Simulation summary

Within transition-state theory on r2SCAN+rVV10, the reaction [C5H7O2]* + Ru(tmm)(CO)3 → [C5H7O2]Ru(tmm)(CO)2* + CO (Ru(tmm)(CO)3 = tricarbonyl(trimethylenemethane)ruthenium) at a full inhibitor layer of acetylacetone (enol) (bound by Hacac → C5H7O2* + ½ H2; 2.7 per nm²) on bare W(110) (1.48 nm² cell, gas at 10 Pa) (remark: not checked against measurements; a higher saddle may lie on the way; from a constrained structure, not a true saddle; the top may be a constrained point on the way into the layer; with estimated vibrations) is found to have a log10 of the prefactor of the reaction from the adsorbed state in s⁻¹ at 250 °C of 10.3 and a common logarithm of the forward reaction rate coefficient (per second, from the adsorbed state) at 250 °C of -12.4.